Computed values

crystal, symmetry, system, method, remark, result
an extra Ru atom in amorphous Zr2Al2O7, -, Fermi level at mid-gap, PBEsol on r2SCAN geometries, not checked against measurements; a learned potential made the glass, charge state with the lowest formation energy 2 e
amorphous Zn2SiO4 with one added Na atom, -, EF at midgap, HSE06 on r2SCAN geometries, not checked against measurements; a learned potential made the glass, charge state with the lowest formation energy 1 e
amorphous InGaZnO4 with one added Sn atom, -, EF at midgap, r2SCAN meta-GGA, not checked against measurements; a learned potential made the glass, charge state with the lowest formation energy 4 e
interstitial Al atom in organosilicate glass (SiCOH) with one methyl per three Si atoms, -, EF at midgap, r2SCAN+rVV10 on r2SCAN geometries, not checked against measurements; the glass is a bond-switching model, charge state with the lowest formation energy 1 e
aluminum interstitial in methylated silica glass (SiCOH) with two methyls per three silicon atoms, -, EF at midgap, r2SCAN meta-GGA, not checked against measurements; the glass is a bond-switching model, charge state with the lowest formation energy 1 e
"antimony interstitial in hydrogenated silicon nitride glass (SiN:H), 20 at.% hydrogen", -, EF at midgap, r2SCAN meta-GGA, not checked against measurements; the glass is a bond-switching model; no lower charge was tried; the guest binds to a flaw of the glass in some cells, charge state with the lowest formation energy -1 e
single Zn interstitial in low-density amorphous SiO2, -, EF at midgap, PBEsol on r2SCAN geometries, not checked against measurements; the glass is a bond-switching model; no lower charge was tried, charge state with the lowest formation energy 0.00 e
an extra Na atom in amorphous Y2Si2O7, -, Fermi level at mid-gap, DD-PBE0 on r2SCAN geometries, not checked against measurements; a learned potential made the glass, charge state with the lowest formation energy 1 e
an extra Cu atom in amorphous SiOₓ with x = 1.75, -, Fermi level at mid-gap, r2SCAN+rVV10 on r2SCAN geometries, not checked against measurements; the glass is a bond-switching model, charge state with the lowest formation energy 1 e
amorphous Si4O5N2 with one added Y atom, -, EF at midgap, r2SCAN meta-GGA, not checked against measurements; a learned potential made the glass, charge state with the lowest formation energy 1 e
"thallium interstitial in hydrogenated silicon nitride glass (SiN:H), 20 at.% hydrogen", -, EF at midgap, DD-PBE0 on r2SCAN geometries, not checked against measurements; the glass is a bond-switching model; the guest binds to a flaw of the glass in some cells, charge state with the lowest formation energy 1 e
amorphous Si4O5N2 with one added Ru atom, -, EF at midgap, HSE06 on r2SCAN geometries, not checked against measurements; a learned potential made the glass, charge state with the lowest formation energy 0.00 e
amorphous ZrO2 with one added Ru atom, -, EF at midgap, r2SCAN meta-GGA, not checked against measurements; a learned potential made the glass, charge state with the lowest formation energy 2 e
"interstitial lithium impurity in amorphous hydrogenated silicon-rich nitride (SiN:H, 13% H)", -, EF at midgap, PBEsol on r2SCAN geometries, not checked against measurements; the glass is a bond-switching model, charge state with the lowest formation energy 1 e
amorphous TiO2 with one added Cu atom, -, EF at midgap, PBEsol on r2SCAN geometries, not checked against measurements; a learned potential made the glass, charge state with the lowest formation energy 2 e
an extra Rb atom in amorphous Si3N4, -, Fermi level at mid-gap, DD-PBE0 on r2SCAN geometries, not checked against measurements; a learned potential made the glass; the guest binds to a flaw of the glass in some cells, charge state with the lowest formation energy 1 e
single Na impurity in hydrogenated a-SiC with 42% H, -, EF at midgap, r2SCAN meta-GGA, not checked against measurements; the glass is a bond-switching model, charge state with the lowest formation energy 1 e
GaN, #186, "In replacing Ga at an edge-type threading dislocation with an a-type Burgers vector, Burgers vector 1/3⟨11-20⟩, line along [0001], glide plane (1-100), core structure: 5/7 ring, one defect per 10.4 Å of line", HSE06 on r2SCAN geometries, not checked against measurements, most stable charge state at the dislocation core with the Fermi level 51% of the way up the gap 0.00 e; most stable charge state in the bulk with the Fermi level 51% of the way up the gap 0.00 e
"interstitial Ba impurity in hydrogenated silicon carbonitride dielectric (amorphous SiCN:H, [H] = 39 at.%)", -, EF at midgap, r2SCAN+rVV10 on r2SCAN geometries, not checked against measurements; the glass is a bond-switching model; no lower charge was tried, charge state with the lowest formation energy 0.00 e
amorphous Zr2Al2O7 with one added K atom, -, EF at midgap, r2SCAN+rVV10 on r2SCAN geometries, not checked against measurements; a learned potential made the glass, charge state with the lowest formation energy 1 e
one Li interstitial in carbon-doped oxide (SiCOH) with one in four bridges being CH2, -, EF at midgap, HSE06 on r2SCAN geometries, not checked against measurements; the glass is a bond-switching model, charge state with the lowest formation energy 1 e
Ge, Fd-3m, "Ga on Ge's site at the perfect screw dislocation, Burgers vector 1/2⟨110⟩, line along ⟨110⟩, core structure: glide set, reconstructed with a double period, one defect per 16.1 Å of line", HSE06 on r2SCAN geometries, not checked against measurements; an electronic state is unsure, most stable charge state at the dislocation core with the Fermi level 48% of the way up the gap -1 e; most stable charge state in the bulk with the Fermi level 48% of the way up the gap -1 e
amorphous Y2O3 with one added K atom, -, EF at midgap, r2SCAN+rVV10 on r2SCAN geometries, not checked against measurements; a learned potential made the glass, charge state with the lowest formation energy 1 e
extra Co atom in porous organosilicate glass (SiCOH) with two methyl groups to three Si, -, EF at midgap, PBEsol on r2SCAN geometries, not checked against measurements; the glass is a bond-switching model; a higher charge may be more stable, charge state with the lowest formation energy 1 e
an extra La atom in amorphous SiOCN with 11% H, -, Fermi level at mid-gap, PBEsol on r2SCAN geometries, not checked against measurements; the glass is a bond-switching model, charge state with the lowest formation energy 1 e
one Mg interstitial in carbon-doped oxide (SiCOH) with one in four bridges being CH2, -, EF at midgap, r2SCAN meta-GGA, not checked against measurements; the glass is a bond-switching model; no lower charge was tried, charge state with the lowest formation energy 0.00 e
Si, Fd-3m, "In on Si's site at the Lomer edge dislocation, Burgers vector 1/2⟨110⟩, line along ⟨110⟩, glide plane (001), core structure: 5/7 ring, one defect per 15.4 Å of line", HSE06 on r2SCAN geometries, not checked against measurements; the crystal between the cell's cores is strongly sheared, "stable q (core site, EF − EV = Eg/2) -1 e; stable q (bulk site, EF − EV = Eg/2) -1 e; charge transition level ε(0/-1) in the bulk, relative to the VBM 0.13 eV"
amorphous HfSiO4 with one added Al atom, -, EF at midgap, r2SCAN+rVV10 on r2SCAN geometries, not checked against measurements; a learned potential made the glass, charge state with the lowest formation energy 3 e
an extra La atom in amorphous Ta2O5, -, Fermi level at mid-gap, r2SCAN+rVV10 on r2SCAN geometries, not checked against measurements; a learned potential made the glass, charge state with the lowest formation energy 3 e
single Cu interstitial in low-density amorphous SiO2, -, EF at midgap, DD-PBE0 on r2SCAN geometries, not checked against measurements; the glass is a bond-switching model, charge state with the lowest formation energy 1 e
amorphous Ta3N5 with one added Ru atom, -, EF at midgap, r2SCAN meta-GGA, not checked against measurements; a learned potential made the glass, charge state with the lowest formation energy 2 e
an extra In atom in organosilicate glass (SiCOH) with one methyl group to each Si, -, Fermi level at mid-gap, r2SCAN meta-GGA, not checked against measurements; the glass is a bond-switching model, charge state with the lowest formation energy 1 e